First-principles data

Task: estimate the HSE06 result for Y on the Pt site in In2 Pt3 (P6₃/mmc) (1 in 24).
Answer: density of states within about 0.4 eV of the Fermi level 0.218 states/eV per atom

Task: estimate the HISS result for a neutral Cr interstitial in CrPd5P (P4/mmm) (28-atom cell).
Answer: density of states within about 0.4 eV of the Fermi level 0.228 states/eV per atom, spin polarisation near the Fermi level 32.42 %, net spin moment of the cell 19.43 μB and largest spin moment on one atom 3.607 μB

Task: estimate the r2SCAN+SOC result for a neutral Se vacancy (site 2 of 2) in S1 Sc4 Se3 (Cmmm) (32-atom cell).
Answer: density of states within about 0.4 eV of the Fermi level 0.562 states/eV per atom

Q: What does OFR2 give for Sc2Ru3Ni (R-3m)?
A: The density of states within about 0.4 eV of the Fermi level is 0.834 states/eV per atom.

Q: What does PBEsol give for Co on the Mo site in A15 Mo₃Al (16.7% Co)?
A: The density of states within about 0.4 eV of the Fermi level is 0.742 states/eV per atom, the spin polarisation near the Fermi level is 0.74 %, the net spin moment of the cell is 0.578 μB and the largest spin moment on one atom is 0.501 μB.

Task: estimate the mBEEF result for Ga6 Hf1 Pt1 (R3̄m).
Answer: density of states within about 0.4 eV of the Fermi level 0.283 states/eV per atom

Q: What does HSE06 give for Li on the Au site in Au1 Zr1 (P4/mmm) (1 in 16)?
A: The density of states within about 0.4 eV of the Fermi level is 0.854 states/eV per atom.

Q: What does r²SCAN give for Pd2 Y3 (P4/mbm)?
A: The density of states within about 0.4 eV of the Fermi level is 0.955 states/eV per atom.

Task: estimate the HISS result for Cd on the Ti site (site 2 of 2) in Ni3Ti-type TiPt₃ (1 in 8).
Answer: density of states within about 0.4 eV of the Fermi level 0.331 states/eV per atom

Q: What does LDA give for P on the Te site in As3 Te1 Y4 (Pmmm) (1 in 4)?
A: The density of states within about 0.4 eV of the Fermi level is 0.210 states/eV per atom.

Q: What does r²SCAN give for P on the N site in In3 N2 Y9 (P3̄m1) (1 in 4)?
A: The density of states within about 0.4 eV of the Fermi level is 0.704 states/eV per atom.

Q: What does HSE06 give for a neutral Au vacancy in Au1 Cu3 (P6₃/mmc) (24-atom cell)?
A: The density of states within about 0.4 eV of the Fermi level is 0.247 states/eV per atom.

Task: estimate the WC result for La on the Ca site in As4 Ca2 Nb1 Ni3 (C222) (1 in 6).
Answer: density of states within about 0.4 eV of the Fermi level 0.514 states/eV per atom

Q: What does r2SCAN+SOC give for Cu8 Ga1 Y3 (Cm)?
A: The density of states within about 0.4 eV of the Fermi level is 0.508 states/eV per atom.

Q: What does r2SCAN-L give for a neutral Ge vacancy (next to 4 Nb, 1 Sc and 4 Y) in Ge2 Nb2 Sc1 Y1 (P4mm) (24-atom cell)?
A: The density of states within about 0.4 eV of the Fermi level is 0.908 states/eV per atom.

Q: What does HSE12s give for In on the Ge site in Ca1 Co2 Ge1 Si1 (I4mm) (20% In)?
A: The density of states within about 0.4 eV of the Fermi level is 0.230 states/eV per atom.

Q: What does r²SCAN give for a neutral Ru antisite on the W site in Ru5 Si4 W1 (P4/mmm) (40-atom cell)?
A: The density of states within about 0.4 eV of the Fermi level is 0.255 states/eV per atom.

Task: estimate the PBEsol result for Zr on the Ca site in Ca1 Ge3 Rh1 (I4mm) (1 in 5).
Answer: density of states within about 0.4 eV of the Fermi level 0.322 states/eV per atom

Q: What does PBEsol give for a neutral Rh antisite on the Nb site in Nb1 Rh5 Si1 (P4/mmm) (28-atom cell)?
A: The density of states within about 0.4 eV of the Fermi level is 0.856 states/eV per atom.

Q: What does rev-vdW-DF2 give for Hf3Pd4 (R-3)?
A: The density of states within about 0.4 eV of the Fermi level is 0.661 states/eV per atom.

Task: estimate the LDA result for Ni on the Fe site in Fe1 Pd7 (Fm3̄m) (1 in 4).
Answer: density of states within about 0.4 eV of the Fermi level 1.347 states/eV per atom, spin polarisation near the Fermi level -24.99 %, net spin moment of the cell 19.42 μB and largest spin moment on one atom 3.301 μB

Task: estimate the r²SCAN result for Ag3 Al2 Sr1 (Cmcm).
Answer: density of states within about 0.4 eV of the Fermi level 0.365 states/eV per atom

Task: estimate the SOGGA result for a neutral La vacancy (next to 8 Si and 4 Zn) in La1 Si1 Zn1 (I4̄m2) (30-atom cell).
Answer: density of states within about 0.4 eV of the Fermi level 0.566 states/eV per atom

Task: estimate the BEEF-vdW result for a neutral Cr vacancy in Cr3 Hf2 W1 (R3̄m) (24-atom cell).
Answer: density of states within about 0.4 eV of the Fermi level 0.954 states/eV per atom